DFT results

With HSE06 hybrid DFT, we obtain for a H-on-O substitution in monoclinic zirconium oxide (space group P21/c) (3-fold O site, q = -1) an on-site IFC of H (softest axis) of 1.2 eV/Å², an on-site force constant of H along the intermediate principal axis of 4.8 eV/Å² and an on-site spring constant k_max of hydrogen in the direction of greatest stiffness of 7.6 eV/Å².